| crystal | space group | system | theory | remark | result |
|---|---|---|---|---|---|
| zb-ZnS(110), bare | - | etch step *SH + *SH → *S + H2S(g) (H2S forming from SH and a neighbouring SH; once the site has reacted with 2 HBr), cell area 1.22 nm² | rev-vdW-DF2//r²SCAN+rVV10 | not checked against measurements; the initial surface may have a lower form | ΔE_rxn including desorption of the products 0.97 eV; ΔE_rxn (to adsorbed products) 0.04 eV |
| monoclinic ZrO2 | P21/c, No. 14 | Au-for-Zr substitution (AuZr), charge +2, spin 1/2, about C1 symmetry, nucleus: Zr with 7 O at 2.03 to 2.28 Å, 2.17 Å from the atom with the most spin | PBEsol on HSE06 geometries | the isotropic part is numerically unsure by about 3 MHz; the isotropic part lacks core polarization | isotropic ⁹¹Zr HFCC 8.82 MHz |
| amorphous ternary oxide containing gallium and zinc in a mole ratio of 1 to 5 | - | Zn atom (neighbours O at 1.92, 1.94, 1.96 and 2.05 Å; nearest metal Ga at 2.73 Å), defect-free, melt-quenched sample 6 | LAK ΔSCF on r²SCAN geometries | not checked against measurements; a learned potential made the glass | Zn 2p XPS binding energy shift vs. the mean over Zn atoms in the defect-free film 0.15 eV |
| elementary step AlCl2F* + * → AlClF* + Cl* on NiAl(100) with Al termination | - | - | r²SCAN+rVV10//rev-vdW-DF2 | this method puts whole depositions too far uphill | ΔrE for separately adsorbed species -0.03 eV |
| α-cristobalite SiO2(101) with 4.9 single silanols per nm² | - | band of the O-H stretch of weakly hydrogen-bonded OH bonded to Si (the higher in wavenumber of 2 such; 2 modes per cell) at the reacting site before the step O-H* + Ru(EtCp)(dmpd) → O-Ru(dmpd)* + EtCpH (dmpd = 2,4-dimethylpentadienyl), 1.6 nm² cell | DFT (PBEsol) | such values missed their lab check in r2SCAN+rVV10 | intensity-weighted band center in the harmonic approximation 3588 cm-1 |
| 4H-SiC | P63mc | B on Si's site next to Cl on C's site, 4H polytype, charge -1, spin 1/2, on the hexagonal site of C and the quasi-cubic site of Si, about C1 symmetry, nucleus: Si with 4 C at 1.88 to 1.89 Å, 2.68 Å from the atom with the most spin | hybrid DFT (HSE06) | rough, as it's sensitive to the k-mesh; the isotropic part lacks core polarization | isotropic HFCC of ²⁹Si -32.3 MHz; ²⁹Si anisotropic hyperfine parameter b (with A∥ = a + 2b) -1.31 MHz |
| SiH4 on Si-terminated tetragonal WSi2(112) with 18.5 preadsorbed W atoms per nm² | - | A = 1.24 nm² | r²SCAN+rVV10//rev-vdW-DF2 | the same calculation in rev-vdW-DF2 missed its lab check on clean surfaces; an adsorbed state may be short-lived; it may split as it lands; the layer is metastable; it binds differently on the clean surface | ΔE_ads relative to the clean surface (positive = weaker adsorption) -2.85 eV |
| α-Al2O3 | R-3c, No. 167 | complex formed by a La-for-Al substitution and a Hf-for-Al substitution (LaAl–HfAl), charge 0, spin 1/2, about C3 symmetry, nucleus: La with 9 O at 2.16 to 2.98 Å, part of the defect, 3.0 Å from the atom with the most spin | DD-PBE0 on HSE06 geometries | - | site spin magnetisation (Voronoi-cell integration) 0.131 electrons |
| Si2H6 adsorbed on Si-terminated IrSi(011) (axes b < a < c) precovered with 2.5 CH2CHCH2 per nm² | - | 1.57 nm² cell | rev-vdW-DF2 | it may split as it lands | net QTAIM charge on the adsorbate 0.00 e; ΔΦ (after minus before adsorption) 0.05 eV; wavenumber of the stiffest harmonic adsorbate mode 2163 cm-1 |
| O vacancy near the interface of SiO2 on Si0.5Ge0.5(001) strained to Si | - | 0.9 Å into the Si0.5Ge0.5 from interface 1, total charge 0, reaction: Si-Si + H2O → Si-OH + H-Si | HISS | one path at one site in one model; the bonds that change differ from those named; not checked against measurements | activation energy of the reverse reaction 1.64 eV |
| reaction Rh(EtCp)* + O* → Rh* + cyclo[C(CH2CH3)CH(O)CHCHCH]* on Rh(100) | - | - | RPBE//rev-vdW-DF2 | this method puts whole depositions too far uphill | ΔrE for separately adsorbed species 1.04 eV |
| wurtzite GaN | P63mc | Zn on Ga's site next to Zn on Ga's site, charge -1, spin 1/2, about Cs symmetry, nucleus: N with 2 Ga at 1.92 to 1.93 Å and 2 Zn at 2.06 to 2.07 Å, with the most spin | DD-PBE0 on HSE06 geometries | - | a_iso(¹⁴N) 16.5 MHz; ¹⁴N anisotropic hyperfine constant b (A∥ = a + 2b) 25.2 MHz; e²Qq/h (¹⁴N) 3.67 MHz; site spin magnetisation (Voronoi-cell integration) 0.521 electrons |
| hydrogenated amorphous silicon, with 10% H (modelled as H12Si108) | - | reaction Si-H + NH3 → Si-NH2 + H2 of one molecule with one Si-H bond, at one 1.51 Å bond picked for a low product, with the attacked Si bonded to 1 H and 3 Si, and the leaving H to 1 Si | r²SCAN+rVV10 | barely checked against measurements; a learned potential made the glass; some cells of the glass have a lower form; probably about 0.2 eV too low, to judge by coupled cluster on molecules; the highest of 2 saddles | energy of the activated complex relative to the free gas and the bare glass 0.77 eV |
| GaP | - | Re-for-Ga substitution (ReGa), net spin moment: 1 μB for charge +1, 0 μB for charge 0 | r²SCAN + one-dimensional multiphonon theory with HSE06 coupling | from an extrapolated curve; other routes probably dominate; such values missed their lab check badly, and real capture can be far faster | direct multiphonon hole capture cross-section at 300 K, charge state 0 3.5e-18 cm² |
| a bilayer of SnSSe (S-Sn-Se from the bottom) on SnSe2 in AbC CbA stacking | - | sites lettered from the bottom, anions in capitals, strained to a common lattice | rev-vdW-DF2 | not checked against measurements | potential step (top vacuum minus bottom vacuum) 345.3 mV |
| amorphous ternary oxide containing gallium and zinc in a mole ratio of 5 to 1 | - | O atom (neighbours Ga at 1.81 Å (which has 4 O), Ga at 1.85 Å (4 O), Zn at 1.99 Å (4 O)), pristine structure from quench run 2, 1 eV line broadening, absolute energy scale set by the measured peak of ZnO | LAK with a full core hole on r²SCAN geometries | such values missed their lab check; a learned potential made the glass | O K-edge absorption onset at a cross section of 0.25 Mb 532.49 eV; centroid energy of the O K-edge absorption spectrum between 528 and 548 eV 538.75 eV; O K-edge XANES peak energy (peak 1 of 4) 534.2 eV; photon energy of O K-edge absorption peak 2 of 4 536.9 eV; energy of the 3rd of 4 peaks in the O K-edge XAS spectrum 539.3 eV; location of the 4th of 4 maxima in the O K-edge absorption cross-section 542.8 eV |
| ZrHfO4 | Pc, No. 7 | complex formed by a Ti-for-Hf substitution and a C-for-O substitution (TiHf–CO), alloy with ordered site occupancies, energetically preferred defect structure taken separately for each charge | hybrid DFT (HSE06) | not checked against measurements | defect relaxation volume in charge state +2 at EF = E_VBM 0.0 Å3; relaxation volume in charge state +2 with the Fermi level at the conduction band minimum 3.5 Å3; ∂E^f/∂ε_biax, (001) plane, tensile ε > 0, q = +2, EF = VBM 2 meV/%; strain coefficient of the formation energy for uniaxial stress along [100], tension positive, charge state q = +2, EF = VBM 10 meV/% |
| monoclinic HfO2 | P21/c | Si on Hf's site next to Si on Hf's site, in its lowest form at each charge | DFT (r2SCAN) | the supercell may bias an open shell's anisotropy; not checked against measurements | algebraically smallest eigenvalue of Pij, the elastic dipole tensor, in the +1 charge state with EF at the valence-band edge (positive if the crystal expands) -15.1 eV; median eigenvalue of Pij for q = +1 and EF = Ev (positive = lattice expansion) -4.3 eV; highest principal component of the elastic dipole tensor, P_max (charge state +1, Fermi level at the valence band maximum, positive for expansion of the host) 2.7 eV |
| unsupported (110) slab of rutile GeO2 (space group P42/mnm) containing 6 cation layers | - | p(2×1), clean surfaces, 2 La on Ge sites plus 1 O vacancy per 36 Å², dopants one cation layer below the surface | one-shot HSE06 on r²SCAN+rVV10 orbitals and geometries | not checked against measurements | solution energy (taking up hexagonal La2O3 and giving off rutile GeO2) 0.118 eV per La |
| dissociation of adsorbed SiH(CH3)3 into Si(CH3)3* and H* on Ir(111) bearing 1.9 hexafluoroacetylacetonate per nm² | - | 1.61 nm² cell, hfac: hexafluoroacetylacetonate | harmonic transition-state theory on r²SCAN+rVV10//rev-vdW-DF2 | the same calculation in rev-vdW-DF2 missed its lab check on clean surfaces' barriers; may be too fast, as any rise to the separated fragments isn't counted | 200 °C forward rate constant, log10(k/s⁻¹) 12.4; 300 °C forward rate constant, log10(k/s⁻¹) 12.3; 400 °C forward rate constant, log10(k/s⁻¹) 12.3 |
| antipolar orthorhombic (Pbca) Hf0.5Zr0.5O2 doped with 12.5 cat.% Ce | - | film constrained in plane to the (111) net of the polar phase, biaxially strained by +2%, own lowest-energy orientation, alloy modeled by one Hf14Zr14Ce4O64 SQS | r²SCAN+rVV10 | not checked against measurements | relative energy with respect to the ferroelectric Pca2_1 film 2.8 meV per formula unit |
| the first intermediate in the aqueous cleavage of the Ge-N bond of GeF3-NHGe(OH)3 (a cluster model of the oxidised surface of a nitride of Ge) by HF with H3O⁺ | - | 3 further explicit waters, etchant at 1 mol/L, its parts already together, associative path; at this point: adduct | B3LYP-D4/C-PCM | - | d(Ge–N) for the bond to the leaving group 1.804 angstrom; d(Ge–O) of the new bond 1.971 angstrom; angle subtended at the central atom by the added group and the leaving group 90 degrees |
| zinc-blende InP | F-43m | O on P's site next to O on P's site, charge +1, spin 1/2, about Cs symmetry, nucleus: P with 4 In at 2.55 to 2.58 Å, 6.14 Å from the atom with the most spin | PBEsol on HSE06 geometries | this charge is never the stable one; the isotropic part lacks core polarization; in a test radical the isotropic part was over 25% off the all-electron value | A_iso(³¹P) 6.21 MHz; ³¹P anisotropic hyperfine coupling constant b (A∥ = a + 2b) 4.11 MHz |
| C_i near the SiO2/4H-SiC(1-100) interface | - | in a-SiO2, 1.2 Å from interface 2, nearest neighbours 1 C + 3 Si (q = +2) and 4 Si (q = -2) | DFT (r2SCAN) | one site in one model; one charge is only metastable; includes a wider rearrangement of the stack; its rebonding leaves an atom further out short of a bond; the defect moves or rebonds away from this site; its depth differs with its charge; the same calculation in HSE06 missed its lab check | position of the +2/+1 charge transition level relative to the valence-band maximum of 4H-SiC -0.23 eV |